Relaxed structures from a DFT study of Ca on Al's site in In3AlAs4 (P-43m)

They can include metastable forms and reference structures, such as a clean host or a free molecule. Learned potentials proposed many of the starting structures, and made any amorphous part.

A periodic cell (Al5As24CaIn18, charge +1, net moment 2 μB), relaxed in DD-RSH-CAM:
48
Lattice="-5.9727 -5.9727 5.9727 -5.9727 5.9727 5.9727 -5.9727 0 -11.9455" pbc="T T T"
As -10.55 -1.475 -7.36
As -7.408 1.371 -7.431
As -10.471 4.47 -7.437
In -8.866 -2.958 -5.995
Al -5.964 -0.029 -6.029
In -8.955 2.937 -6.007
As -13.341 -1.475 -4.57
As -10.517 1.405 -4.559
As -4.585 1.422 -4.608
As -7.346 -1.41 -4.53
As -10.251 -4.338 -4.287
In -3.094 -0.12 -3.099
In -14.893 -0.093 -2.97
In -8.968 -0.02 -3.016
In -11.955 2.926 -2.982
In -5.976 2.958 -3.004
In -11.953 -2.951 -2.903
As -7.407 1.408 -1.46
As -4.538 -1.49 -1.412
As -10.503 -1.386 -1.384
As -13.368 1.371 -1.419
As -10.514 4.481 -1.433
Al -5.966 0 -0.065
In -8.966 -2.996 -0.01
Al -11.957 -0.005 0.047
In -8.959 2.933 -0.004
As -13.376 -1.479 1.415
As -7.419 -1.385 1.365
As -10.511 1.404 1.444
As -4.54 1.353 1.42
As -7.397 4.468 1.436
In -5.903 -2.918 2.86
In -14.868 -0.096 3.046
In -3.014 -0.088 3.006
In -8.952 -0.016 3
In -5.93 2.933 2.991
In -11.939 2.954 2.987
As -7.842 -4.149 4.101
As -10.593 -1.387 4.521
As -7.401 1.409 4.541
As -13.363 1.429 4.573
Ca -6.135 -5.62 5.887
In -9.096 -2.904 6.029
Al -12 -0.022 6.007
Al -5.986 -0.003 5.97
In -8.973 2.905 6.012
As -10.521 1.331 7.425
As -7.481 4.42 7.478

A periodic cell (Al5As24CaIn18, charge +3), relaxed in DD-RSH-CAM:
48
Lattice="-5.9727 -5.9727 5.9727 -5.9727 5.9727 5.9727 -5.9727 0 -11.9455" pbc="T T T"
In -9.07 -0.025 -8.754
As -7.418 1.441 -7.376
As -10.581 -1.523 -7.251
In -8.878 -3.098 -5.978
Al -5.982 -0.052 -6.008
Al -11.905 0.015 -5.867
In -8.937 3.12 -5.934
As -10.475 -4.956 -4.935
As -4.557 1.435 -4.656
As -7.367 -1.485 -4.565
As -10.403 1.431 -4.563
As -13.381 -1.403 -4.487
As -13.712 4.106 -4.054
In -3.066 -0.047 -3.134
In -11.99 -3.045 -3.011
In -8.872 -0.026 -3.012
In -11.756 2.872 -2.881
In -14.946 -0.012 -2.809
As -10.464 -1.492 -1.527
As -4.467 -1.431 -1.421
As -13.25 1.346 -1.375
As -7.341 1.424 -1.44
As -10.436 4.586 -1.432
As -16.564 -0.94 -0.88
In -8.918 -2.984 -0.049
Al -11.845 -0.089 0.011
Al -5.896 0.048 -0.041
In -8.91 2.967 -0.027
Ca -1.195 0.126 0.066
As -7.366 -1.355 1.328
As -10.443 1.407 1.401
As -4.42 1.433 1.439
As -7.337 4.573 1.409
As -13.244 -1.467 1.464
In -5.846 -2.876 2.842
In -14.866 -0.034 2.905
In -6.033 2.914 2.909
In -11.864 -3.031 2.984
In -8.865 0.03 2.966
In -11.873 2.966 2.952
As -7.834 -4.025 4.027
As -10.545 -1.311 4.48
As -13.371 1.456 4.476
As -7.315 1.434 4.61
Al -11.984 0.05 5.906
In -9.054 -2.771 5.983
In -9.009 2.87 5.976
As -10.514 1.313 7.439

A periodic cell (Al5As24CaIn18, charge +2, net moment 1 μB), relaxed in DD-RSH-CAM:
48
Lattice="-5.9727 -5.9727 5.9727 -5.9727 5.9727 5.9727 -5.9727 0 -11.9455" pbc="T T T"
In -9.021 -0.004 -8.844
As -7.385 1.428 -7.412
As -10.52 4.539 -7.375
As -10.543 -1.477 -7.319
Al -5.989 -0.022 -6.004
In -8.958 2.994 -5.99
In -8.917 -3.005 -5.924
Al -11.952 0.008 -5.947
As -10.469 1.398 -4.552
As -4.596 1.456 -4.631
As -10.441 -4.504 -4.455
As -13.336 -1.45 -4.531
As -7.353 -1.434 -4.528
As -13.632 4.182 -4.207
In -3.088 -0.066 -3.134
In -8.921 -0.022 -2.992
In -11.894 -2.96 -2.924
In -14.907 -0.069 -2.94
In -11.828 2.862 -2.886
As -7.375 1.437 -1.451
As -10.489 -1.378 -1.394
As -4.503 -1.447 -1.427
As -13.378 1.369 -1.372
As -10.484 4.538 -1.407
Al -5.937 0.024 -0.061
In -8.944 -2.978 -0.013
Ca -0.539 0.153 -0.01
In -8.928 2.956 0.004
Al -11.914 0 0.062
As -13.366 -1.435 1.428
As -7.383 -1.367 1.351
As -10.482 1.429 1.445
As -4.486 1.392 1.406
As -7.365 4.52 1.431
In -5.869 -2.887 2.857
In -11.933 -2.991 2.971
In -14.899 -0.021 3.008
In -8.916 0.001 2.974
In -11.911 2.969 2.988
In -5.906 2.962 2.965
As -7.814 -4.108 4.075
As -10.567 -1.354 4.5
As -7.347 1.417 4.518
As -13.363 1.453 4.547
In -8.992 2.859 5.928
In -9.052 -2.854 6.009
Al -11.989 0.009 5.968
As -10.511 1.339 7.427

A periodic cell (Al5As24CaIn18, atomic moments summing to 0.5 μB), relaxed in HSE06:
48
Lattice="-5.9727 -5.9727 5.9727 -5.9727 5.9727 5.9727 -5.9727 0 -11.9455" pbc="T T T"
As -7.437 1.346 -7.463
In -8.86 -2.904 -6.058
Al -5.957 0.002 -6.033
In -8.979 2.912 -6.047
Ca -11.838 -5.672 -5.787
As -10.539 1.404 -4.562
As -4.577 1.425 -4.604
As -7.354 -1.394 -4.545
As -10.082 -4.131 -4.103
In -3.048 -0.029 -3.055
In -8.984 -0.01 -3.021
In -12.016 2.902 -2.989
In -5.984 2.962 -3.016
In -12.037 -2.896 -2.885
As -7.424 1.418 -1.475
As -10.548 4.469 -1.451
As -4.542 -1.46 -1.44
As -10.527 -1.374 -1.386
As -13.411 1.343 -1.427
Al -5.979 0.003 -0.064
In -8.976 -2.975 -0.003
In -8.972 2.942 -0.011
Al -11.979 0.004 0.059
As -13.41 -1.494 1.397
As -7.425 -1.379 1.367
As -10.53 1.42 1.446
As -4.552 1.386 1.388
As -7.434 4.487 1.431
In -6.044 -2.974 2.898
In -3.062 -0.109 2.958
In -8.974 -0.025 2.991
In -5.964 2.927 2.96
In -11.949 2.977 2.993
In -14.845 -0.119 3.084
As -7.584 -4.427 4.354
As -4.619 -1.482 4.541
As -10.595 -1.404 4.518
As -7.423 1.405 4.531
As -4.521 4.438 4.485
As -13.364 1.442 4.586
In -9.05 -2.981 5.898
Al -11.988 -0.026 6.009
Al -6.001 -0.022 5.965
In -9.004 2.912 5.988
As -7.429 -1.478 7.345
As -10.553 1.371 7.423
As -7.505 4.401 7.465
In -8.982 -0.107 8.938

A periodic cell (Al5As24CaIn18, charge -1), relaxed in HSE06:
48
Lattice="-5.9727 -5.9727 5.9727 -5.9727 5.9727 5.9727 -5.9727 0 -11.9455" pbc="T T T"
As -7.378 1.363 -7.468
In -8.908 -2.931 -5.95
Al -5.947 -0.007 -6.03
In -8.91 2.889 -6.017
As -10.525 1.414 -4.551
As -4.578 1.445 -4.607
As -7.347 -1.382 -4.548
As -10.326 -4.357 -4.349
In -3.051 0.006 -3.056
In -5.982 -2.986 -2.982
In -14.898 -0.069 -3.001
In -8.974 -0.012 -3.009
In -11.926 -2.93 -2.934
In -11.986 2.903 -2.942
As -7.41 1.432 -1.472
As -10.508 4.501 -1.452
As -4.529 -1.457 -1.444
As -10.53 -1.366 -1.383
As -13.406 1.378 -1.378
Al -5.971 0.003 -0.08
In -8.972 -2.965 -0.012
In -8.967 2.957 -0.009
Al -11.969 0.004 0.059
As -13.408 -1.455 1.427
As -7.415 -1.364 1.359
As -4.533 1.372 1.361
As -7.428 4.5 1.439
As -10.526 1.43 1.453
In -6.016 -2.922 2.913
In -5.949 2.899 2.924
In -11.954 -2.982 2.963
In -3.038 -0.075 2.984
In -14.886 0.006 3.04
In -8.966 -0.013 2.993
As -7.611 -4.352 4.329
As -4.412 4.339 4.401
As -10.592 -1.381 4.536
As -7.413 1.415 4.535
As -4.58 -1.452 4.562
As -13.359 1.444 4.591
In -9.033 -2.934 5.934
Ca -5.98 -5.909 5.958
Al -11.991 -0.004 6.019
Al -5.984 -0.011 5.965
In -9.026 2.891 6.002
As -7.387 -1.455 7.367
As -10.562 1.368 7.455
As -7.546 4.342 7.525

A periodic cell (Al5As24CaIn18, atomic moments summing to 0.5 μB), relaxed in HSE06:
48
Lattice="-5.9727 -5.9727 5.9727 -5.9727 5.9727 5.9727 -5.9727 0 -11.9455" pbc="T T T"
As -7.424 1.345 -7.466
In -8.857 -2.886 -6.071
In -8.976 2.904 -6.056
Al -5.942 0.007 -6.026
Ca -11.761 -5.735 -5.743
As -7.353 -1.384 -4.552
As -10.542 1.406 -4.567
As -4.558 1.427 -4.593
As -10.062 -4.095 -4.088
In -8.987 -0.006 -3.025
In -3.023 -0.019 -3.039
In -12.023 2.896 -2.989
In -5.99 2.957 -3.021
In -12.048 -2.885 -2.892
As -4.543 -1.456 -1.451
As -7.425 1.414 -1.474
As -10.552 4.472 -1.457
As -10.528 -1.374 -1.392
As -13.419 1.342 -1.427
Al -5.979 -0.006 -0.062
In -8.976 -2.976 -0.011
In -8.977 2.944 -0.02
Al -11.98 0.003 0.053
As -13.413 -1.493 1.392
As -7.424 -1.391 1.37
As -10.535 1.422 1.439
As -4.55 1.389 1.374
As -7.437 4.493 1.416
In -6.047 -2.984 2.906
In -3.061 -0.096 2.949
In -5.976 2.92 2.936
In -8.979 -0.024 2.98
In -11.949 2.984 2.98
In -14.843 -0.115 3.083
As -7.525 -4.469 4.398
As -4.508 4.415 4.45
As -4.617 -1.471 4.529
As -10.586 -1.418 4.508
As -7.426 1.403 4.519
As -13.359 1.444 4.576
In -9.03 -2.995 5.88
Al -11.979 -0.032 5.995
Al -6 -0.018 5.957
In -9.008 2.914 5.971
As -7.433 -1.47 7.336
As -10.557 1.377 7.409
As -7.517 4.392 7.466
In -8.986 -0.095 8.918

A periodic cell (Al5As24CaIn18, charge +1, atomic moments summing to 1.1 μB), relaxed in HSE06:
48
Lattice="-5.9727 -5.9727 5.9727 -5.9727 5.9727 5.9727 -5.9727 0 -11.9455" pbc="T T T"
As -7.427 1.366 -7.424
In -8.855 -2.948 -6.035
Al -5.964 -0.028 -6.025
In -8.964 2.935 -6.002
As -10.519 1.405 -4.552
As -4.583 1.425 -4.6
As -7.358 -1.42 -4.531
As -10.195 -4.263 -4.223
In -3.096 -0.118 -3.104
In -14.907 -0.087 -2.988
In -8.967 -0.017 -3.015
In -11.964 2.924 -2.984
In -5.98 2.96 -3.001
In -12.002 -2.942 -2.887
As -7.412 1.41 -1.465
As -4.538 -1.49 -1.422
As -10.504 -1.398 -1.394
As -13.371 1.363 -1.432
As -10.52 4.475 -1.436
Al -5.968 -0.002 -0.064
In -8.967 -2.996 -0.008
Al -11.961 -0.011 0.049
In -8.962 2.933 -0.006
As -13.384 -1.487 1.418
As -7.423 -1.394 1.374
As -10.512 1.405 1.447
As -4.545 1.359 1.42
As -7.404 4.471 1.43
In -5.903 -2.921 2.858
In -3.017 -0.091 2.995
In -8.956 -0.013 3
In -5.942 2.93 2.981
In -11.941 2.955 2.988
In -14.859 -0.108 3.062
As -7.818 -4.173 4.123
As -10.585 -1.395 4.52
As -7.404 1.409 4.538
As -4.483 4.453 4.482
As -4.577 -1.472 4.571
As -13.369 1.433 4.57
Ca -6.065 -5.641 5.922
In -9.098 -2.911 6.027
Al -11.995 -0.018 6.004
Al -5.984 -0.007 5.971
In -8.968 2.916 6.003
As -7.384 -1.473 7.373
As -10.515 1.349 7.414
As -7.481 4.426 7.479

A periodic cell (Al5As24CaIn18, charge +3), relaxed in HSE06 with forces of up to 0.12 eV/Å left:
48
Lattice="-5.9727 -5.9727 5.9727 -5.9727 5.9727 5.9727 -5.9727 0 -11.9455" pbc="T T T"
In -9.068 -0.032 -8.772
As -7.431 1.439 -7.38
As -10.574 -1.524 -7.272
In -8.863 -3.088 -5.994
Al -5.969 -0.047 -6.013
Al -11.902 0.014 -5.881
In -8.917 3.126 -5.919
As -10.393 -4.969 -4.944
As -7.373 -1.476 -4.574
As -10.408 1.443 -4.569
As -4.548 1.436 -4.639
As -13.394 -1.395 -4.487
As -13.709 4.115 -4.074
In -3.075 -0.051 -3.107
In -12.022 -2.987 -2.958
In -8.878 -0.014 -3.03
In -5.893 2.932 -2.982
In -11.763 2.886 -2.897
In -14.928 0.027 -2.805
As -10.435 -1.485 -1.52
As -10.434 4.588 -1.455
As -4.498 -1.451 -1.44
As -13.222 1.367 -1.381
As -7.36 1.429 -1.448
As -16.483 -0.885 -0.835
Al -5.922 0.029 -0.057
In -8.916 -2.996 -0.044
Al -11.829 -0.08 0.012
In -8.93 2.975 -0.042
Ca -1.097 0.138 0.093
As -7.388 -1.359 1.338
As -10.439 1.422 1.411
As -4.43 1.408 1.42
As -7.37 4.575 1.409
As -13.215 -1.476 1.47
In -6.136 2.807 2.817
In -5.883 -2.874 2.851
In -14.828 -0.046 2.909
In -11.902 2.961 2.94
In -8.897 0.015 2.974
As -7.825 -4.054 4.059
As -10.546 -1.337 4.493
As -13.364 1.45 4.487
As -7.36 1.424 4.616
Al -11.972 0.043 5.922
In -9.052 -2.788 5.993
In -9.033 2.889 5.981
As -10.519 1.337 7.457

A periodic cell (Al5As24CaIn18, charge +2, atomic moments summing to 1.6 μB), relaxed in HSE06:
48
Lattice="-5.9727 -5.9727 5.9727 -5.9727 5.9727 5.9727 -5.9727 0 -11.9455" pbc="T T T"
In -9.039 0.025 -8.84
As -7.381 1.429 -7.417
As -10.477 4.5 -7.422
As -10.544 -1.471 -7.328
Al -5.978 -0.019 -6
In -8.949 2.987 -5.982
In -8.908 -2.989 -5.938
Al -11.956 0.011 -5.947
As -10.472 1.408 -4.551
As -4.586 1.459 -4.62
As -13.348 -1.447 -4.53
As -7.359 -1.426 -4.53
As -10.404 -4.463 -4.427
As -13.684 4.154 -4.173
In -3.086 -0.064 -3.13
In -8.929 -0.017 -2.997
In -11.914 -2.947 -2.926
In -14.901 -0.044 -2.948
In -11.82 2.867 -2.879
As -7.381 1.438 -1.458
As -10.485 -1.383 -1.401
As -4.511 -1.447 -1.439
As -13.374 1.385 -1.382
As -10.475 4.541 -1.414
Al -5.949 0.019 -0.06
In -8.948 -2.981 -0.019
Ca -0.456 0.099 0.019
In -8.93 2.955 0
Al -11.922 -0.004 0.057
As -13.366 -1.442 1.435
As -7.394 -1.377 1.356
As -10.487 1.436 1.441
As -4.501 1.4 1.407
As -7.376 4.521 1.427
In -5.881 -2.883 2.861
In -11.937 -2.99 2.97
In -14.888 -0.02 3.012
In -8.932 -0.003 2.967
In -11.923 2.974 2.98
In -5.935 2.959 2.961
As -7.781 -4.145 4.117
As -10.556 -1.372 4.502
As -7.366 1.412 4.511
As -13.358 1.456 4.55
In -9.009 2.859 5.906
In -9.049 -2.862 6.017
Al -11.979 0.004 5.968
As -10.513 1.356 7.427

A periodic cell (Al5As24CaIn18, atomic moments summing to 0.5 μB), relaxed in DD-RSH-CAM:
48
Lattice="-5.9727 -5.9727 5.9727 -5.9727 5.9727 5.9727 -5.9727 0 -11.9455" pbc="T T T"
As -7.45 1.353 -7.44
In -8.871 -2.894 -6.056
Al -5.963 -0.007 -6.046
In -8.973 2.945 -6.013
Ca -11.848 -5.75 -5.76
As -7.354 -1.392 -4.553
As -10.549 1.398 -4.564
As -4.596 1.425 -4.62
As -13.506 4.393 -4.401
As -10.108 -4.144 -4.109
In -3.057 -0.008 -3.084
In -8.973 0 -3.014
In -5.979 2.964 -3.006
In -12.067 -2.886 -2.89
In -12.017 2.876 -2.949
As -4.544 -1.45 -1.46
As -7.418 1.419 -1.462
As -10.538 4.484 -1.464
As -10.526 -1.388 -1.397
As -13.409 1.332 -1.387
Al -5.975 -0.006 -0.065
In -8.975 -2.994 -0.011
In -8.968 2.967 -0.012
Al -11.96 -0.016 0.057
As -7.44 -1.377 1.346
As -13.39 -1.485 1.409
As -10.524 1.415 1.431
As -4.556 1.375 1.387
As -7.425 4.498 1.425
In -6.071 -2.996 2.842
In -3.105 -0.111 3.027
In -8.962 -0.008 2.988
In -5.954 2.949 2.958
In -11.943 2.974 2.978
In -14.798 -0.093 3.096
As -7.555 -4.464 4.353
As -4.673 -1.519 4.548
As -10.588 -1.401 4.504
As -7.409 1.415 4.534
As -4.493 4.451 4.467
As -13.33 1.44 4.601
In -9.057 -3.004 5.854
Al -11.967 -0.041 6.007
Al -6.018 -0.035 5.973
In -8.977 2.96 5.975
As -7.465 -1.476 7.336
As -10.538 1.383 7.382
In -8.97 -0.044 8.933

A periodic cell (Al5As24CaIn18, charge -1), relaxed in DD-RSH-CAM:
48
Lattice="-5.9727 -5.9727 5.9727 -5.9727 5.9727 5.9727 -5.9727 0 -11.9455" pbc="T T T"
As -7.374 1.377 -7.443
In -8.943 -2.956 -5.965
Al -5.958 -0.01 -6.011
In -8.913 2.917 -6.011
As -7.367 -1.4 -4.56
As -4.576 1.437 -4.601
As -10.524 1.425 -4.548
As -10.369 -4.386 -4.383
In -3.036 -0.001 -3.052
In -5.974 -2.981 -2.986
In -11.94 -2.949 -2.955
In -14.902 -0.026 -3.008
In -8.962 -0.011 -3
In -11.988 2.928 -2.947
As -7.408 1.434 -1.457
As -4.526 -1.455 -1.438
As -10.53 -1.386 -1.393
As -13.395 1.386 -1.38
As -10.519 4.516 -1.448
Al -5.975 -0.007 -0.067
In -8.957 -2.972 -0.006
Al -11.965 -0.008 0.044
Ca -0.04 0 -0.014
In -8.968 2.974 -0.008
As -13.395 -1.454 1.432
As -7.398 -1.381 1.382
As -10.53 1.43 1.437
As -4.546 1.38 1.367
As -7.419 4.514 1.425
In -5.983 -2.949 2.943
In -5.941 2.937 2.932
In -11.943 -2.987 2.977
In -14.914 0 3.01
In -8.966 -0.004 2.985
In -3.028 -0.027 2.998
As -7.592 -4.374 4.337
As -4.391 4.363 4.389
As -10.56 -1.399 4.546
As -7.408 1.429 4.529
As -4.577 -1.429 4.56
As -13.368 1.434 4.564
In -8.991 -2.962 5.957
Al -11.993 -0.013 5.98
Al -5.985 0 5.966
In -9.032 2.886 6.011
As -7.386 -1.435 7.372
As -10.579 1.356 7.432
As -7.587 4.341 7.55

A periodic cell (Al5As24CaIn18, atomic moments summing to 0.5 μB), relaxed in DD-RSH-CAM with forces of up to 0.10 eV/Å left:
48
Lattice="-5.9727 -5.9727 5.9727 -5.9727 5.9727 5.9727 -5.9727 0 -11.9455" pbc="T T T"
As -7.443 1.349 -7.446
In -8.866 -2.887 -6.065
Al -5.942 -0.001 -6.046
In -8.972 2.94 -6.018
Ca -11.815 -5.787 -5.754
As -7.348 -1.384 -4.566
As -10.553 1.4 -4.566
As -4.562 1.411 -4.602
As -10.101 -4.14 -4.116
In -8.976 -0.006 -3.022
In -3.007 -0.004 -3.027
In -5.972 2.959 -3.018
In -12.065 -2.885 -2.896
In -12.03 2.868 -2.947
As -4.545 -1.446 -1.459
As -7.421 1.418 -1.475
As -10.536 4.48 -1.474
As -10.528 -1.389 -1.402
As -13.416 1.325 -1.388
Al -5.982 -0.004 -0.075
In -8.973 -2.983 -0.009
In -8.967 2.963 -0.015
Al -11.959 -0.017 0.052
As -7.44 -1.37 1.346
As -13.385 -1.491 1.397
As -10.532 1.422 1.426
As -4.553 1.368 1.375
As -7.425 4.503 1.42
In -6.071 -2.994 2.836
In -5.96 2.94 2.943
In -3.1 -0.116 3.009
In -8.965 0.002 2.981
In -11.946 2.985 2.973
In -14.789 -0.099 3.087
As -7.518 -4.452 4.389
As -4.485 4.433 4.442
As -4.667 -1.516 4.534
As -10.586 -1.401 4.494
As -7.408 1.414 4.527
As -13.332 1.445 4.594
In -9.057 -3.001 5.853
Al -11.968 -0.042 5.995
Al -6.011 -0.034 5.961
In -8.986 2.954 5.965
As -7.458 -1.471 7.327
As -10.543 1.381 7.376
As -7.536 4.381 7.53
In -8.97 -0.045 8.921

A periodic cell (Al5As24CaIn18, charge +1, atomic moments summing to 1.1 μB), relaxed in DD-RSH-CAM with forces of up to 0.11 eV/Å left:
48
Lattice="-5.9727 -5.9727 5.9727 -5.9727 5.9727 5.9727 -5.9727 0 -11.9455" pbc="T T T"
As -10.428 4.435 -7.488
As -10.531 -1.456 -7.375
As -7.399 1.38 -7.413
In -8.902 -2.982 -6.014
Al -5.97 -0.052 -6.028
In -8.951 2.952 -5.987
As -13.343 -1.459 -4.557
As -10.513 1.401 -4.553
As -4.604 1.418 -4.621
As -7.369 -1.434 -4.545
As -13.465 4.426 -4.445
As -10.268 -4.347 -4.298
In -3.15 -0.107 -3.091
In -14.908 -0.04 -2.991
In -8.956 -0.016 -3.006
In -11.948 2.94 -2.98
In -5.964 2.967 -2.992
In -11.963 -2.963 -2.924
As -7.396 1.405 -1.453
As -4.564 -1.493 -1.414
As -10.495 -1.41 -1.397
As -13.357 1.37 -1.418
As -10.503 4.487 -1.439
In -8.957 -2.998 -0.003
Al -11.949 -0.03 0.037
Al -5.976 -0.015 -0.049
In -8.956 2.944 -0.004
As -13.372 -1.472 1.432
As -7.418 -1.402 1.389
As -10.519 1.401 1.433
As -4.561 1.364 1.419
As -7.422 4.49 1.445
In -5.889 -2.92 2.883
In -14.866 -0.062 3.044
In -8.962 -0.005 2.996
In -3.002 -0.035 2.999
In -5.968 2.944 2.984
In -11.954 2.957 2.98
As -7.825 -4.178 4.128
As -10.576 -1.396 4.535
As -13.351 1.419 4.585
As -7.4 1.399 4.551
Ca -6.1 -5.705 5.86
Al -11.99 -0.033 6.012
Al -5.973 -0.014 5.974
In -8.961 2.945 5.992
In -9.078 -2.901 6.051
As -10.516 1.358 7.398

A periodic cell (Al5As24CaIn18, charge +3), relaxed in DD-RSH-CAM with forces of up to 0.14 eV/Å left:
48
Lattice="-5.9727 -5.9727 5.9727 -5.9727 5.9727 5.9727 -5.9727 0 -11.9455" pbc="T T T"
In -9.081 -0.091 -8.823
As -7.412 1.397 -7.448
As -10.572 -1.52 -7.266
In -8.853 -3.107 -6.039
Al -6.008 -0.053 -6
In -8.868 3.109 -6.014
Al -11.892 0.04 -5.9
As -10.457 -4.932 -4.947
As -7.404 -1.483 -4.563
As -10.371 1.452 -4.614
As -4.616 1.453 -4.639
As -13.326 -1.389 -4.495
As -13.674 4.08 -4.094
In -3.096 -0.019 -3.15
In -11.953 -3.007 -2.982
In -8.925 -0.013 -3.014
In -5.96 2.97 -2.977
In -11.714 2.866 -2.916
In -14.859 0.002 -2.808
As -10.457 -1.473 -1.481
As -4.465 -1.438 -1.409
As -13.184 1.356 -1.384
As -7.377 1.416 -1.43
As -10.459 4.58 -1.419
As -16.494 -0.962 -0.936
In -8.939 -2.994 -0.014
Al -5.904 0.052 -0.036
Ca -1.141 0.072 0.018
In -8.943 2.968 -0.011
Al -11.845 -0.079 0.053
As -7.383 -1.352 1.343
As -10.472 1.432 1.437
As -4.42 1.455 1.439
As -7.358 4.565 1.431
As -13.285 -1.44 1.472
In -5.851 -2.874 2.852
In -14.909 -0.009 2.938
In -8.925 0.013 2.976
In -11.929 2.986 2.98
In -5.995 2.958 2.96
As -7.817 -4.04 4.038
As -10.558 -1.343 4.511
As -13.381 1.446 4.513
As -7.334 1.422 4.586
Al -11.99 0.027 5.935
In -8.996 -2.76 5.992
In -9.023 2.827 6.001
As -10.519 1.294 7.467

A periodic cell (Al5As24CaIn18, charge +2, atomic moments summing to 1.6 μB), relaxed in DD-RSH-CAM with forces of up to 0.12 eV/Å left:
48
Lattice="-5.9727 -5.9727 5.9727 -5.9727 5.9727 5.9727 -5.9727 0 -11.9455" pbc="T T T"
In -8.997 0.01 -8.891
As -7.385 1.414 -7.413
As -10.522 -1.446 -7.339
In -8.93 -2.998 -5.959
Al -11.951 -0.002 -5.955
Al -5.996 -0.028 -5.989
In -8.941 2.993 -5.984
As -10.464 1.394 -4.572
As -4.613 1.46 -4.627
As -10.426 -4.478 -4.454
As -13.344 -1.441 -4.534
As -7.381 -1.427 -4.529
As -13.606 4.164 -4.188
In -3.087 -0.023 -3.135
In -14.91 -0.021 -2.973
In -8.944 -0.008 -2.983
In -5.969 2.984 -2.984
In -11.934 -2.975 -2.949
In -11.766 2.859 -2.878
As -16.429 -1.474 -1.46
As -10.506 -1.398 -1.407
As -4.489 -1.449 -1.433
As -13.364 1.381 -1.387
As -7.383 1.433 -1.434
As -10.476 4.558 -1.399
Al -5.942 0.001 -0.061
In -8.956 -2.978 -0.008
Ca -0.448 0.083 -0.025
In -8.953 2.959 0.012
Al -11.922 -0.014 0.056
As -13.367 -1.434 1.443
As -7.391 -1.38 1.362
As -4.524 1.395 1.418
As -7.385 4.532 1.429
As -10.506 1.426 1.453
In -5.862 -2.874 2.877
In -14.907 -0.003 3.001
In -8.943 -0.012 2.977
In -11.943 2.985 2.989
In -5.955 2.979 2.975
As -7.772 -4.127 4.132
As -10.563 -1.373 4.523
As -7.359 1.397 4.515
As -13.364 1.451 4.561
In -8.956 2.868 5.933
In -9.059 -2.871 6.045
Al -11.986 0.003 5.971
As -10.522 1.368 7.41
